DFT results

glassy InGaZnO4, O atom (bonded to 2 In and 1 Zn; 3.47 Å from the defect) at interstitial H (charge +1; as a hydroxyl; nearest metals Ga at 2.4 Å, Ga at 2.7 Å, Zn at 2.7 Å, Ga at 2.8 Å and Ga at 3.2 Å)
functional: HSE06 on r2SCAN geometries
remark: such values missed their lab check; a learned potential made the glass; includes a lasting rearrangement of the glass
quadrupole coupling C_Q of ¹⁷O: 5.15 MHz